r2SCAN+rVV10 predicts that Ho4MgS7 [Cm, no. 8] has a shear modulus of elasticity of 43 GPa and a Young's modulus of 110 GPa. r2SCAN+rVV10 gives SrAu2GeS4 [I222] a formation enthalpy of -0.80 eV/atom. Boltzmann equation in the hybrid HSE06 predicts that HfGeO4 [I41/a, no. 88] has a relative weight of the Wigner coherence term in κ_lat at room temperature (BTE with the HSE06 hybrid functional) of 3.01 %, a κL anisotropy (max/min) at room temperature from the HSE06 phonon BTE of 1.43, a min. principal κL (300 K, BTE, HSE06) of 9.59 W/m·K, an average frequency-normalised phonon broadening at room temperature at the HSE06 level of 1.1 % and an average lattice thermal conductivity at room temperature (HSE06) of 12.36 W/m·K. PBEsol, with HSE06's band energies gives Cs3TmS3 [C2/m, no. 12] a percentage of hole resistivity due to acoustic phonon scattering (rounded to the nearest 5%) of 0.00 %, a hole momentum relaxation time of 2 fs, a full-matrix-element hole mobility along the axis where it is largest of 1 cm²/Vs, a magnitude of the Seebeck coefficient at a hole concentration of 10¹⁸ cm⁻³ in that model of 650 μV/K, a density of states effective mass m*d of holes from HSE06 bands of 4.89 m₀ and a weighted hole mobility μ(m*_DOS/me)^(3/2) of 9 cm²/Vs. r²SCAN gives Pt2Ge [I4/mmm] an Allen-Dynes logarithmic average frequency ωln calculated with the r2SCAN functional of 9.0 meV and a twice the first moment of the Eliashberg function α²F(ω) in r2SCAN of 48 meV². r2SCAN+rVV10 gives the (011) facet of CsSbSe2 [P21/c, no. 14] an E_surf of 0.25 J/m². HSE06 gives Ho2O2(CN2) [P-3m1, no. 164] (remark: 4f levels left out) a computed direct gap Eg^dir of 5.23 eV. r²SCAN predicts that the (102) facet of Ta4BeAl [P4/mcc, no. 124] has an E_surf of 3.04 J/m². rev-vdW-DF2 gives baddeleyite-type TaON a formation enthalpy of -2.10 eV/atom. r²SCAN predicts that Zr4Co4Ge7 [I4/mmm, no. 139] has a shear modulus of elasticity of 100 GPa and a Young's modulus of 245 GPa. r²SCAN predicts that CuInTe2 [I-42d, no. 122] has a formation enthalpy of -0.37 eV/atom. As measured, it has a formation enthalpy of -107.1 kJ/mol, or -0.2775 eV/atom. r2SCAN+rVV10 gives the (11-20) facet of BiAsTeSe2 [R3m, no. 160] an E_surf of 0.52 J/m².